Compound; Space group; Case; Functional; Remark; Result
MnSb2F12; -; Sn substituting for Sb in a sheet, 25% Sn; r2SCAN; -; "net μ_spin per cell 9 μB; max. atomic spin moment m_s 4.064 μB"
4H-carborundum; P6_3mc, #186; nitrogen-for-carbon substitution (site 2 of 2), 1 in 16; LDA; doubtful; "net μ_spin per cell 0.125 μB; max. atomic spin moment m_s 0.007 μB"
In3GaTe4; P3m1; Pb substituting for In (site 2 of 3), 1 in 12; r²SCAN+rVV10; doubtful: the moment doesn't fit the electron count, so bands are partly filled on this k-mesh; "net μ_spin per cell 0.556 μB; max. atomic spin moment m_s 0.084 μB"
trigonal ordered Sn0.5Si0.5C; P3m1, #156; bismuth-for-tin substitution (site 3 of 3), 11.1% Bi; PBE; -; "net μ_spin per cell 1 μB; max. atomic spin moment m_s 0.159 μB"
cubic VCoSb; F-43m, #216; tantalum-for-vanadium substitution, 1 in 8; SCAN; -; "net μ_spin per cell 8.026 μB; max. atomic spin moment m_s 1.827 μB"
beta-anhydrous magnesium sulfate; -; nitrogen-for-oxygen substitution (site 2 of 3), 6.25% N; PBEsol; -; "net μ_spin per cell 1 μB; max. atomic spin moment m_s 0.502 μB"
cristobalite-type boron arsenate; I-4, #82; neutral vacant arsenic site, 30-atom cell; PBEsol; -; "net μ_spin per cell 0.999 μB; max. atomic spin moment m_s 0.191 μB"
rhombohedral Ru4Pb3Si; R3, #146; neutral vacant silicon site, 32-atom cell; LDA; -; "net μ_spin per cell 0.016 μB; max. atomic spin moment m_s 0.002 μB"
Ba5SrO6; C2/m; Rb substituting for Ba (site 1 of 3), 1 in 10; SCAN; doubtful; net μ_spin per cell 1 μB
monoclinic nickel hexathiohypodiphosphate; C2/m, #12; neutral vacant phosphorus site, 30-atom cell; LDA; doubtful: the moment doesn't fit the electron count, so bands are partly filled on this k-mesh; "net μ_spin per cell 2.743 μB; max. atomic spin moment m_s 0.564 μB"
rhombohedral ordered Ge1.5Si1.5N4; R-3m, #166; sulfur-for-nitrogen substitution (next to 3 Ge and 1 Si), 1 in 16; PBE; doubtful; "net μ_spin per cell 0.101 μB; max. atomic spin moment m_s 0.012 μB"
tetragonal silicon(IV) oxide; I4_1/amd, #141; nitrogen-for-oxygen substitution, 5% N; PBE; -; net μ_spin per cell 1 μB
hexagonal MoSeTe; P-6m2, #187; antimony-for-molybdenum substitution (next to 6 Se), 1 in 8; PBE; doubtful; "net μ_spin per cell 0.000 μB; max. atomic spin moment m_s 0.000 μB"
orthorhombic barium metatitanate; C222_1, #20; neutral interstitial titanium, 30-atom cell; PBEsol; doubtful: the moment doesn't fit the electron count, so bands are partly filled on this k-mesh; "net μ_spin per cell 0.883 μB; max. atomic spin moment m_s 0.350 μB"
beta-indium(II) selenide; -; neutral vacant indium site, 32-atom cell; LDA; doubtful; "net μ_spin per cell 0.000 μB; max. atomic spin moment m_s 0.000 μB"
calcite-type indium(III) borate; -; neutral vacant boron site, 40-atom cell; vdW-DF; -; "net μ_spin per cell 3 μB; max. atomic spin moment m_s 0.856 μB"
orthorhombic Al4HfTiO10; Amm2, #38; nitrogen-for-oxygen substitution (next to 2 Al and 2 Hf), 10% N; PBEsol; -; net μ_spin per cell 0.928 μB
monoclinic thorium titanate; C2/c, #15; manganese-for-titanium substitution, 1 in 8; r2SCAN; -; "net μ_spin per cell 3 μB; max. atomic spin moment m_s 2.470 μB"
α-trisilicon tetranitride; -; carbon-for-nitrogen substitution (site 2 of 4), 1 in 16; LDA; doubtful; "net μ_spin per cell 0.500 μB; max. atomic spin moment m_s 0.184 μB"
hexagonal ordered W0.75Mo0.25S2; P-6m2, #187; tantalum-for-tungsten substitution (site 1 of 2), 11.1% Ta; PBE+D3(BJ); doubtful; "net μ_spin per cell 0.121 μB; max. atomic spin moment m_s 0.020 μB"
GeSb2Se2Te2; -; P substituting for Te (site 1 of 2) in a sheet, 1 in 8; LDA; doubtful; "net μ_spin per cell 0.000 μB; max. atomic spin moment m_s 0.000 μB"
orthorhombic GaAl2F9; Cmmm, #65; sulfur-for-fluorine substitution (site 4 of 4), 1 in 18; rSCAN; -; "net μ_spin per cell 1 μB; max. atomic spin moment m_s 0.566 μB"
monoclinic GeSi2N4; Pm, #6; neutral vacant nitrogen site (site 7 of 8), 28-atom cell; HSE06; doubtful; "net μ_spin per cell 0.000 μB; max. atomic spin moment m_s 0.000 μB"
WMoSe4; P-6m2; neutral Se-on-Mo antisite, 24-atom cell; PBE+D3(BJ); doubtful: the moment doesn't fit the electron count, so bands are partly filled on this k-mesh; "net μ_spin per cell 0.625 μB; max. atomic spin moment m_s 0.208 μB"
monoclinic ordered Sn0.25Si0.75O2; C2, #5; indium-for-silicon substitution (site 2 of 2), 1 in 6; PBE+D3; -; "net μ_spin per cell 1 μB; max. atomic spin moment m_s 0.096 μB"
hexagonal lanthanum sesquioxide; -; neutral vacant lanthanum site, 30-atom cell; r2SCAN; -; "net μ_spin per cell 3 μB; max. atomic spin moment m_s 0.411 μB"
löllingite (iron diarsenide); -; cobalt-for-iron substitution, 1 in 8; LDA; -; "net μ_spin per cell 0.956 μB; max. atomic spin moment m_s 0.396 μB"
monoclinic AlGaB4N6; Pm, #6; neutral vacant nitrogen site (site 3 of 6), 24-atom cell; LDA; -; "net μ_spin per cell 0.958 μB; max. atomic spin moment m_s 0.107 μB"
trigonal Hf2SnSe6; P-3m1, #164; phosphorus-for-selenium substitution (site 1 of 3), 1 in 24; r²SCAN0; doubtful; "net μ_spin per cell 0.500 μB; max. atomic spin moment m_s 0.076 μB"
monoclinic In2GaAs3; Cm, #8; neutral vacant indium site, 30-atom cell; r2SCAN; doubtful: the moment doesn't fit the electron count, so bands are partly filled on this k-mesh; "net μ_spin per cell 1.25 μB; max. atomic spin moment m_s 0.261 μB"
half-Heusler TiPtGe; F-43m; Bi substituting for Ge, 1 in 8; LDA; doubtful; "net μ_spin per cell 0.002 μB; max. atomic spin moment m_s 0.000 μB"
Na2TaNbO6; R-3; neutral Na-on-Nb antisite, 40-atom cell; PBE; -; "net μ_spin per cell 4 μB; max. atomic spin moment m_s 0.361 μB"